DFT results

r2SCAN+rVV10 gives the band of the O-H stretch of weakly hydrogen-bonded OH bonded to Si (3 modes per cell) at the reacting site after the step O-SiMe3* + WF6 → O-WF5* + SiMe3F (earlier: SiMe3(NMe2) binds at O-H and loses NMe2 as HNMe2) on low-cristobalite SiO₂(101) (single-silanol coverage: 4.9 nm⁻²) (1.6 nm² cell) (remark: not checked against measurements; the product may have lower forms) an out-of-plane IR intensity per cell of 68 km/mol.

rev-vdW-DF2 predicts that the band of the antisymmetric Si-N stretch of NH bonded to two Si (mixed with the rock of NH2 bonded to Si; one mode per cell) at the reacting site after the step N-H* + Hf(NEtMe)4 → N-Hf(NEtMe)3* + HNEtMe on β-Si3N4(0001) with 6.0 NH2 and 6.0 NH per nm² (1.5 nm² cell) (remark: not checked against measurements; the product may have lower forms) has an out-of-plane IR intensity per cell of 2.2 km/mol.

DFT-PBEsol predicts that the band of the C-H stretch of CH bonded to two C and Hf (5 modes per cell) at the reacting site after the step HfCp(NMe2)3 → Hf(C5H5)(NMe2)2* + NMe2* on p(2×2) asymmetric-dimer phase of bare Si(100) (1.2 nm² cell) (remark: not checked against measurements; the product may have lower forms; rough, from few k-points) has an IR intensity per cell summed over both in-plane directions of 540 km/mol.